Computed values

| Formula | Space group | Case | experiment | Functional | Remark | Work function [eV] |
|---|---|---|---|---|---|---|
| Nb2AsP | Imm2 | (010) surface, 8.5 Å film | - | r2SCAN | - | 4.65 |
| titanium oxybromide | Pmmn | 2D form, layer number N = 1 | - | r2SCAN | - | 4.86 |
| CdPtHf4 | C2/m | (100)-oriented surface, 11.3 Å thick | - | r2SCAN | - | 4.33 |
| NiCo | Pmmn | (001)-oriented surface, 4.3 Å thick | - | PBEsol | - | 4.29 |
| FeLiN | P6_3mc | (11-20)-oriented surface, 7.3 Å thick | - | PBEsol | doubtful | 3.46 |
| Fe | - | (001) film, about 14 Å thick | - | r2SCAN | doubtful | 5.02 |
| palladium | - | (10-10) thin film, ~14 Å thick, outermost Pd replaced by Rh | - | r2SCAN | doubtful | 5.10 |
| face-centered cubic lanthanum | - | (001)-oriented surface, 20.6 Å thick | La (α, hexagonal, P63/mmc): work function 3.5 eV | LDA | - | 2.98 |